{"formula": "CaMgZn2O2S2", "sg": "P3m1", "case": "2/2 superlattice", "xc": "HSE06", "volume [Å^3/atom]": 16.2}